DFT results

According to DD-RSH-CAM, vanadium (V, which isn't a vacancy) on Mg's site in Mg3CdTe4 [P-43m] (an ordered alloy) (remark: spin-orbit coupling matters here, and is left out; less sure for a partly filled d or f shell; this method missed its lab check) has a transition level ε(0/+) measured from the VBM of 0.79 eV and a transition level ε(0/+) measured down from the CBM of 2.56 eV.

At the r2SCAN meta-GGA level, C on Si's site next to interstitial H in α-quartz SiO2 [P3221] (net spin 0 μB at charge +1 and 1 μB at charge 0, in a metastable form at charge +1) (remark: it has rearranged away from the named sites; one charge is never the lowest (negative U); this method missed its lab check) shows a transition level ε(0/+) measured from the VBM of 4.01 eV and a transition level ε(0/+) measured down from the CBM of 2.60 eV.

According to r²SCAN+rVV10 + SOC, substitutional Zr on the Mo site with an adjacent H adatom in freestanding single-layer 2H-MoSe2 (remark: depends on the cell's size; the same atoms are lower as another defect; such values missed their lab check) has a transition level ε(0/+) measured from the VBM of -0.28 eV, a transition level ε(0/+) measured down from the CBM of 1.74 eV and an absolute (+1/0) transition level (vacuum level = 0) of -5.76 eV.

At the HISS level, a Ni atom occupying a Si lattice site in Si2N2O [Cmc21] (N↑ − N↓ equivalent to 3 μB at q = -1 and 2 μB at q = -2) (remark: this method missed its lab check) shows a transition level ε(2-/-) measured from the VBM of 3.59 eV and a transition level ε(2-/-) measured down from the CBM of 3.84 eV.